hydroxylated m-HfO2(-111) (2.3 terminal OH/nm², 2.3 bridging OH/nm²), tricarbonyl(trimethylenemethane)ruthenium adsorbed on a full inhibitor layer of (dimethylamino)trimethylsilane (bound by SiMe3(NMe2) + H* → SiC3H9* + C2H7N; 3.1 per nm²), less one molecule per cell,, surface cell area 1.31 nm² / transition-state theory on optB88-vdW//r²SCAN+rVV10 (remark: not checked against measurements; the reference layer relaxed to a lower form; with estimated vibrations) / 150 °C rate constant for desorption as the intact molecule, as log10(k/s⁻¹): 11.7
clean W(110) surface, bis(acetylacetonato)dioxomolybdenum adsorbed on a full inhibitor layer of acetic acid (bound by AcOH → C2H3O2* + ½ H2; 7.4 per nm²), less one molecule per cell,, surface cell area 1.48 nm² / transition-state theory on rev-vdW-DF2//r²SCAN+rVV10 (remark: not checked against measurements; with estimated vibrations) / 150 °C rate constant for desorption as the intact molecule, as log10(k/s⁻¹): 12.4
methylated a-SiO2 representing SiOCH, with surface densities of 2.8 nm⁻² for Si-CH3 and 1.4 nm⁻² for OH, dimethylamine adsorbed on a full inhibitor layer of (dimethylamino)trimethylsilane (bound by SiMe3(NMe2) + H* → SiC3H9* + C2H7N; 0.7 per nm²), surface cell area 1.45 nm² / transition-state theory on HSE06-D3(BJ)//r²SCAN+rVV10 (remark: r2SCAN+rVV10 missed its lab check on layers' densities and losses; one patch of a glass that a learned potential made; the slab may have a lower form) / 150 °C rate constant for desorption as the intact molecule, as log10(k/s⁻¹): 12.3 / 250 °C rate constant for desorption as the intact molecule, as log10(k/s⁻¹): 12.9
bare (100) face of TiN, SiH3(NSi2H6) adsorbed on a full inhibitor layer of butanethiol (bound by BuSH → C4H9S* + ½ H2; 5.6 per nm²), surface cell area 1.78 nm² / transition-state theory on optB88-vdW//r²SCAN+rVV10 (remark: not checked against measurements; the reference layer relaxed to a lower form; with estimated vibrations) / 150 °C rate constant for desorption as the intact molecule, as log10(k/s⁻¹): 11.9 / 250 °C rate constant for desorption as the intact molecule, as log10(k/s⁻¹): 12.7